Calculated properties

breakdown of Hf(HCl)NCl already adsorbed on Hf/N-terminated HfN(100) into HfNCl* and HCl* | harmonic transition-state theory on rev-vdW-DF2 (remark: this method missed its lab check on barriers; freeing the products takes more than this barrier; a reactant or product has no intact minimum) | log10 kf(200 °C) in s⁻¹: 10.2 | log10 kf(300 °C) in s⁻¹: 10.7 | log10 kf(400 °C) in s⁻¹: 11.0
rutile TiO2 (P4_2/mnm), yttrium replacing titanium (Y_Ti), charge 0, spin 1/2, about C1 symmetry, nucleus: O with 3 Ti at 2.11 to 2.17 Å, with the most spin | r2SCAN on HSE06 geometries (remark: in a test radical the isotropic part was over 25% off the all-electron value) | ¹⁷O A_iso: -95.9 MHz | ¹⁷O dipolar hyperfine coupling T (A∥ = a_iso + 2T): -118 MHz
the reaction AlH(acac)* → AlH* + acac* on Al-terminated Ni2Al3(10-11), acac: acetylacetonate | rev-vdW-DF2 (remark: this method puts whole depositions too far uphill) | reaction energy at infinite separation of the adsorbed species: 0.18 eV
silicon (100) surface in the 2×1 reconstruction with one hydrogen atom bonded to each dimer atom, Mn atom (in C5H5Mn; bonded to 5 C, and to Si of the surface) of the adsorbed product of the step Si-H* + MnCp2 → Si-Mn(C5H5)* + CpH, areal coverage of 0.85 per square nanometer | HSE06 ΔSCF on r2SCAN+rVV10 geometries (remark: not checked against measurements; the product may have lower forms; less sure, as electrons probably drifted into a level that the hole pulls down; about the mean of a spin-split line; less sure for a transition metal in a compound) | core-level Mn 2p3/2 binding-energy shift (relative to Mn bonded to 8 C in gaseous Mn(MeCp)(CO)3): -0.46 eV
exchange reaction ZrCl4(g) + Ga(CH3)3(g) → Zr(CH3)Cl3(g) + Ga(CH3)2Cl(g) | ωB97X-D3(BJ) | bond length r(Zr–Cl) (reactant 1, reacting bond): 2.31 angstrom | BO_Mayer(Zr–Cl) of the reacting bond in reactant 1: 1.12 | Hirshfeld stockholder charge of the first reactant's zirconium atom: 0.63 e | length of the reacting Ga–C bond in the second reactant: 1.97 angstrom | Ga–C Mayer bond order in the second reactant (reacting bond): 1.03 | Hirshfeld (stockholder) charge of gallium in the second reactant: 0.52 e
reaction Ni(Me-amd)2* + H* → Ni(Me-amd)* + HMe-amd* on Ni(111), HMe-amd: N,N'-dimethylacetamidine, Me-amd: N,N'-dimethylacetamidinate | rev-vdW-DF2 (remark: this method puts whole depositions too far uphill) | reaction energy at infinite separation of the adsorbed species: 0.55 eV
BF3 adsorbed on bare GaAs(110), coverage 0.74 per nm², intact | r2SCAN+rVV10 | adsorption-induced deformation energy of the surface: 0.16 eV | E(adsorbate in adsorbed geometry) − E(relaxed free adsorbate): 1.02 eV | interaction energy of adsorbate and substrate frozen in their adsorbed geometries: -1.71 eV | nonlocal correlation contribution to the adsorption energy (dispersion): -0.20 eV | adsorption-induced change in zero-point energy: -0.01 eV | highest-frequency harmonic mode of the adsorbate: 1261 cm⁻¹
copper-containing Σ = 5 (001) twist boundary in face-centred cubic Al, substituted for Al, areal solute concentration 2.51 atoms/nm² | LAK + Landauer transport (remark: the same calculation in r2SCAN missed its lab check on pure metals' clean boundaries; the solute changed the boundary's structure; may not be converged) | segregation-induced change in GB specific resistance: -0.002 fΩ m² | specific resistance: 0.300 fΩ m² | electron reflection coefficient R (mean): 30.1 % | area-normalised Landauer conductance, G/A: 1.004 ×10¹⁵ S/m²
ordered Ga0.75Al0.25P (P-43m), lanthanum replacing gallium (La_Ga), atomically ordered alloy | DD-RSH-CAM (remark: not converged with the cell's size; less sure for a partly filled d or f shell; a charge may not be stable) | E(1+/0) - E_VBM: 0.02 eV | E_CBM - E(1+/0): 2.35 eV
OOH adsorbed on Mo(110) precovered with 4.5 N(CH3)2 per nm², 1.12 nm² cell | optB88-vdW//rev-vdW-DF2 (remark: the same calculation in rev-vdW-DF2 missed its lab check on clean surfaces) | E_f (vs. H2O(g), H2(g)): 3.43 eV
SiCl4* ⟶ SiCl3* + Cl* on a 3.4 nm⁻² Cp-precovered, Si-terminated CoSi2(111) surface, slab cell with a surface area of 1.49 nm² | harmonic transition-state theory on RPBE//rev-vdW-DF2 (remark: the barrier may be too high, as the path starts above the reactants' lowest state; the surface itself rearranges; the layer rearranges into a higher form than its reference, and a lower one may exist; the search may have missed a lower arrangement of the layer; the barrier may be too low, as DFT didn't follow the whole path; may be too fast, as any rise to the separated fragments isn't counted; the reactant is unbound in this method, so this means little) | log10 kf(200 °C) in s⁻¹: -8.0 | log10 kf(300 °C) in s⁻¹: -4.3 | log10 kf(400 °C) in s⁻¹: -1.6
GaN/Si3N4 heterostructure formed on the polar surfaces of GaN, N atom (bonded to 3 Ga at 1.86 to 1.91 Å; 2.9 Å from the defect's centre; 1.0 Å into the GaN from the interface at the N face (000-1) of GaN) at an N vacancy (charge -1; 3.3 Å into the GaN from the interface at the N face (000-1) of GaN) in a stack | PBEsol ΔSCF on HSE06 geometries (remark: atoms' shifts narrowly missed their lab check; one small model of the interface) | N 1s core-level shift relative to the same atom in the defect-free structure: -0.47 eV | initial-state contribution to the N 1s core-level shift relative to the same atom without the defect: -0.27 eV | final-state term of ΔEB(N 1s) relative to the same atom in the defect-free model: -0.20 eV
amorphous HfO2 with 6.7 F atoms/nm², surface Hf atom (bonded to 4 O and 2 F, and to Cl of the adsorbate; 3.3 Å below the adsorbate-free surface's top heavy atom) beside reacted SiCl4 (split into Cl3Si (on O) and Cl (on Hf)), areal coverage of 0.84 per square nanometer | r2SCAN ΔSCF on r2SCAN+rVV10 geometries (remark: its lab check passed, but had no case like this; one small patch, and a learned potential made the glass; the surface is metastable, as it has a lower form; its calibration, in a metal, may not carry over; other products may be lower; less sure for a transition metal in a compound) | binding energy Eb of the hafnium 4f7/2 level with respect to the vacuum level of the surface without adsorbates (calibrated to one measured line): 22.49 eV
(Mg, Zr)-codoped wurtzite AlN (12.5% and 12.5% of cation sites, respectively) with the dopants ordered into continuous columns parallel to c, Al36Mg6Zr6N48 cell at zero stress, most favorable ferroelectric switching path found without constraints in 48 formula units | r2SCAN+rVV10 (remark: not checked against measurements) | energy barrier to polarisation reversal, ΔEb: 72.3 meV per formula unit
gaseous SnH3F, name: fluorotrihydridotin | binary-encounter-Bethe (BEB) theory on G0W0 levels//ωB97X-D3(BJ) (remark: not checked against measurements) | electron-impact TICS at 15 eV: 0.503 Å² | electron-impact TICS at 20 eV: 1.85 Å² | electron-impact TICS at 30 eV: 3.82 Å² | electron-impact TICS at 50 eV: 5.41 Å² | electron-impact TICS at 70 eV: 5.80 Å² | electron-impact TICS at 100 eV: 5.72 Å²
the aqueous conversion of [Hf(HPO4)(OH)(H2O)4]⁺ (pentagonal bipyramidal, singlet, ligand bound by 2 phosphoryl O, protonated at phosphoryl O) to [Hf(H2PO4)(OH)2(H2O)4]⁺ (pentagonal bipyramidal, singlet, ligand bound by 1 phosphoryl O, protonated at phosphoryl O ×2), balanced by liquid water; ligand, in any protonation state: phosphate | ωB97M-V/SMD//B3LYP-D4 with 12 explicit outer waters and a learned potential's vibrations (remark: not checked against measurements; unsure by about 10 kJ/mol) | change in standard Gibbs free energy at 25 °C: 33.0 kJ/mol